First-principles data

SnSiGe2O8 [P-1] (+0.5% biaxial strain in the (001) plane) was studied in GW (G₀W₀@PBE), where its theoretical smallest direct gap equals 3.864 eV.
VGe3 [Pm-3n] was studied in SevenNet-l3i5 (machine-learned potential), where its volume equals 17 Å³/atom.
Within RPBE, MoC [P63mc] is found to have a density of states within about 0.4 eV of the Fermi level of 0.516 states/eV per atom.
Within GGA-PBE, MoTi3Si3Ge [Pm] (-1.5% biaxial strain in the (001) plane) is found to have a longest distance from Mo to its first shell of neighbours of 2.767 Å and a strain normal to the (001) plane of 1.782 %.
SnPb7S4Se4 [Cmmm] (-1% biaxial strain in the (100) plane) was studied in GGA-PBEsol, where its theoretical band gap equals 0.0 eV.
GeSi2 [I-4m2] was studied in Tersoff (force field), where its volume equals 21 Å³/atom.
CoMnMg6O8 [P4/mmm] was studied in PBE+U, where its theoretical gap between filled and empty bands at the mesh's k-points, which can be wider than the band gap (0 if under 0.1 eV) equals 0.93 eV.
Within HSE06@PBE, Ge2SiN4 [Imma] (-2% biaxial strain in the (001) plane) is found to have a theoretical smallest direct gap of 3.554 eV.
Pt3ZrSe8 [P2/m] (+1.6% biaxial strain in the (001) plane, other dimensions held) was studied in PBE+D3(BJ), where its density of states within about 0.4 eV of the Fermi level equals 0.262 states/eV per atom, its energy relative to the unstrained cell equals 5.777 meV/atom and its mean in-plane stress, positive in tension equals 2.630 GPa.
BiHfLaKO6 [F-43m] (on the lattice of KLaHfFeO6) was studied in GGA-PBEsol, where its mean distance to the nearest neighbour equals 2.082 Å and its mean distance from the Bi site to its 6 nearest neighbours equals 1.993 Å.
A 2D sheet of GeBiSbTe4 (+3% uniaxial strain along a shortest lattice vector, other dimensions held) was studied in r²SCAN (remark: doubtful: the k-points may have missed a band edge, or a crossing of bands), where its electron affinity equals 4.5 eV.
Within HSE06@PBE, Bi3Se4Br [C2/m] (+1.6% uniaxial strain along [010]) is found to have a theoretical smallest direct gap of 1.457 eV.